First-principles data

crystal	space group	case	theory	G₀W₀ conduction-band effective mass in the light-mass direction [mₑ]	me* (G0W0, heaviest direction) [mₑ]	assured electron density-of-states effective mass (G0W0) [mₑ]	G₀W₀ conduction-band complexity factor	assured electron Fermi-surface complexity factor Nv*K* at the G₀W₀ level
GeSe2 (germanium diselenide)	Fdd2	start: r²SCAN, carriers: electrons	G0W0@r2SCAN	1.36	2.51	2.33	1.4	1.4